Calculations on cyclopentadiene on the Ru(0001) surface with RPBE//rev-vdW-DF2 (remark: the same calculation in rev-vdW-DF2 missed its lab check on binding energies) yield an adsorption free energy in the harmonic approximation at 200 °C and 10 Pa of 0.45 eV, an adsorption free energy in the harmonic approximation at 300 °C and 10 Pa of 0.73 eV and an adsorption free energy in the harmonic approximation at 400 °C and 10 Pa of 1.00 eV.
With RPBE//rev-vdW-DF2, we obtain for SiO adsorbed on Si-terminated hexagonal MoSi2(10-11) (remark: the same calculation in rev-vdW-DF2 missed its lab check on binding energies) an adsorption free energy in the harmonic approximation at 200 °C and 10 Pa of -0.77 eV, an adsorption free energy in the harmonic approximation at 300 °C and 10 Pa of -0.52 eV and an adsorption free energy in the harmonic approximation at 400 °C and 10 Pa of -0.27 eV.
Calculations on NO adsorbed on Al-terminated γ-TiAl(110) with rev-vdW-DF2 (remark: this method missed its lab check on binding energies) yield an adsorption free energy in the harmonic approximation at 200 °C and 10 Pa of -2.60 eV, an adsorption free energy in the harmonic approximation at 300 °C and 10 Pa of -2.34 eV and an adsorption free energy in the harmonic approximation at 400 °C and 10 Pa of -2.08 eV.
Calculations on Al(N(CH<sub>3</sub>)<sub>2</sub>)(C<sub>2</sub>H<sub>5</sub>)<sub>2</sub> fragment on the aluminum-terminated Al<sub>3</sub>Ti(110) surface with r2SCAN+rVV10//rev-vdW-DF2 (remark: the same calculation in rev-vdW-DF2 missed its lab check on binding energies; some starts fell apart, so it may be short-lived) yield an adsorption free energy in the harmonic approximation at 200 °C and 10 Pa of -0.47 eV, an adsorption free energy in the harmonic approximation at 300 °C and 10 Pa of -0.16 eV and an adsorption free energy in the harmonic approximation at 400 °C and 10 Pa of 0.14 eV.
Calculations on CH3C(CH2)NCCH2 adsorbed on Si-terminated NiSi2(111) with RPBE//rev-vdW-DF2 (remark: the same calculation in rev-vdW-DF2 missed its lab check on binding energies) yield an adsorption free energy in the harmonic approximation at 200 °C and 10 Pa of 0.36 eV, an adsorption free energy in the harmonic approximation at 300 °C and 10 Pa of 0.68 eV and an adsorption free energy in the harmonic approximation at 400 °C and 10 Pa of 0.99 eV.
Calculations on MoO<sub>2</sub>Cl(ads) on Mo(110) with optB88-vdW//rev-vdW-DF2 (remark: the same calculation in rev-vdW-DF2 missed its lab check on binding energies; some starts fell apart, so it may be short-lived) yield an adsorption free energy in the harmonic approximation at 200 °C and 10 Pa of -4.01 eV, an adsorption free energy in the harmonic approximation at 300 °C and 10 Pa of -3.71 eV and an adsorption free energy in the harmonic approximation at 400 °C and 10 Pa of -3.41 eV.
With rev-vdW-DF2, we obtain for the CH<sub>4</sub> adsorbate on the Co/Si-terminated CoSi<sub>2</sub>(110) facet (remark: this method missed its lab check on binding energies) an adsorption free energy in the harmonic approximation at 200 °C and 10 Pa of 0.65 eV, an adsorption free energy in the harmonic approximation at 300 °C and 10 Pa of 0.80 eV and an adsorption free energy in the harmonic approximation at 400 °C and 10 Pa of 0.95 eV.
Calculations on the Si<sub>2</sub>H<sub>6</sub>–TiSi<sub>2</sub>(131) adsorption system (Strukturbericht C54 substrate, Si/Ti termination, Miller indices in the a < b < c setting) with rev-vdW-DF2 (remark: this method missed its lab check on binding energies) yield an adsorption free energy in the harmonic approximation at 200 °C and 10 Pa of -0.50 eV, an adsorption free energy in the harmonic approximation at 300 °C and 10 Pa of -0.24 eV and an adsorption free energy in the harmonic approximation at 400 °C and 10 Pa of 0.01 eV.